polar o-phase (Pca21) Hf₀.₅Zr₀.₅O₂ (010) film with 6 layers of metal ions and vacuum on both sides, polar axis c, Hf and Zr in alternate planes, 2×1 cell, bare, doped with 2 Gd for Hf and 1 O vacancy per 53 Å² cell, dopants in the middle layers
functional: r2SCAN+rVV10
remark: not checked against measurements; the doped film is only metastable; includes a rearrangement of a face
dissolution energy of bixbyite Gd₂O₃ with displaced host cations forming monoclinic HfO₂: -0.174 eV per Gd
magnitude of the doping-induced change in the vacuum-level step: 0.10 eV